Simulation summary

crystal  case  theory  remark  result
non-crystalline Ga-Zn oxide of metal composition Ga:Zn = 1:2  Zn atom (neighbours O at 1.92, 1.96 and 2.00 Å; H at 1.65 Å; nearest metal Zn at 2.62 Å; 1.65 Å from the defect) at an O vacancy holding one H (charge +1; as H on metal; the missing O was bonded to 1 Ga and 3 Zn; nearest metals Zn at 1.8 Å, Zn at 1.9 Å, Zn at 2.8 Å, Ga at 3.0 Å and Zn at 3.2 Å)  HSE06 ΔSCF on r²SCAN geometries  not checked against measurements; a learned potential made the glass; includes a lasting rearrangement of the glass; without the cell's charged background, about 0.2 eV higher per unit of positive charge  EB(Zn 2p) − ⟨EB(Zn 2p, defect-free film)⟩ 0.33 eV
the second transition state in the aqueous cleavage of the Si-H bond of Si(CH3)3-H (a cluster model of hydrogen-rich SiC or SiCO) by OH⁻  3 further explicit waters, etchant at 1 mol/L, associative path; at this point: Si-H breaks  ωB97M-V/SMD//B3LYP-D4  -  Wiberg bond index (WBI) for the Si-H bond to the departing group 0.21; net atomic charge of the silicon centre from intrinsic atomic orbitals 1.47 e; IAO charge q(H) of the leaving atom -0.47 e